{"compound": "W occupying Ru sites at the coincidence-lattice interface of RuAl(110) against Ti-terminated TiN(111)", "system": "one solute per 1.64 nm² of interface, lattice-matched at 13:21 surface cells with a 11.3° twist, mismatch strain of 1.7% and -1.2% taken up by TiN", "method": "DFT (r2SCAN)", "remark": "not checked against measurements; an idealized interface, with no sites tried inside the TiN; the conductor would break within itself first", "free-surface segregation energy from a substitutional site in bulk RuAl (negative if bound), solute on the RuAl fracture surface [eV]": -1.02}